First-principles data

Within PBE0-D3(BJ)//ωB97X-D3(BJ), the gas-phase dissociative ionization e⁻ + Al(iPr)Cl2 → AlCl2⁺ + iPr + 2 e⁻ (remark: not checked against measurements) is found to have a thermochemical threshold energy at 0 K of 10.88 eV.

the gas-phase dissociative ionization e⁻ + Si(O)Me2 → Si(O)Me⁺ + CH3 + 2 e⁻ was studied in B2GP-PLYP-D3(BJ)//ωB97X-D3(BJ) (remark: not checked against measurements), where its thermochemical threshold energy at 0 K equals 11.65 eV.

the gas-phase dissociative electron attachment e⁻ + Hf(NH2)2(NMe2)2 → Hf(NH2)(NMe2)2⁻ + NH2 was studied in r²SCAN-D4//ωB97X-D3(BJ) (remark: not checked against measurements), where its thermochemical threshold energy at 0 K equals 4.30 eV.

Within CCSD(T)//ωB97X-D3(BJ), Cl⁺ fragment ion production via e⁻ + SiCl2(OSiH3) → SiCl(OSiH3) + Cl⁺ + 2e⁻ in the gas phase (remark: not checked against measurements) is found to have a thermochemical threshold energy at 0 K of 15.62 eV.

Within r²SCAN-D4//ωB97X-D3(BJ), the production of NH2⁻ plus Ti(NH2)2 by dissociative attachment of a free electron to vapor-phase Ti(NH2)3 (remark: not checked against measurements) is found to have a thermochemical threshold energy at 0 K of 3.48 eV.

Within ωB97M-V//ωB97X-D3(BJ), the gas-phase dissociative electron attachment e⁻ + HfCl3(OtBu) → HfCl2(OtBu)⁻ + Cl (remark: not checked against measurements) is found to have a thermochemical threshold energy at 0 K of 4.39 eV.

the gas-phase ion-pair formation e⁻ + SiFCl2Br → SiFCl2⁺ + Br⁻ + e⁻ was studied in ωB97M-V//ωB97X-D3(BJ) (remark: not checked against measurements), where its thermochemical threshold energy at 0 K equals 8.85 eV.

Within PBE0-D3(BJ)//ωB97X-D3(BJ), the gas-phase dissociative ionization e⁻ + (CH2SiCl2)2 → C2H4Cl3Si2 (SMILES Cl[Si]1C[Si](Cl)(Cl)C1) + Cl⁺ + 2 e⁻ (parent molecule: 1,1,3,3-tetrachloro-1,3-disilacyclobutane) (remark: not checked against measurements) is found to have a thermochemical threshold energy at 0 K of 17.64 eV.

Within CCSD(T)//ωB97X-D3(BJ), the gas-phase dissociative electron attachment e⁻ + SiH3(OMe) → SiH3 + OCH3⁻ (remark: not checked against measurements) is found to have a thermochemical threshold energy at 0 K of 3.19 eV.

the gas-phase dissociative electron attachment e⁻ + TMCTS → C4H15O4Si4 (SMILES C[Si]1O[SiH](C)O[SiH](C)O[SiH](C)O1) + H⁻ (parent molecule: 2,4,6,8-tetramethylcyclotetrasiloxane) was studied in r²SCAN-D4//ωB97X-D3(BJ) (remark: not checked against measurements), where its thermochemical threshold energy at 0 K equals 3.15 eV.

O⁺ fragment ion production via e⁻ + Ru(O)H → RuH + O⁺ + 2e⁻ in the gas phase was studied in PBE0-D3(BJ)//ωB97X-D3(BJ) (remark: not checked against measurements), where its thermochemical threshold energy at 0 K equals 18.62 eV.

the production of CH3⁻ plus CCl3 by dissociative attachment of a free electron to vapor-phase CH3CCl3 (parent molecule: 1,1,1-trichloroethane) was studied in CCSD(T)//ωB97X-D3(BJ) (remark: not checked against measurements), where its thermochemical threshold energy at 0 K equals 3.63 eV.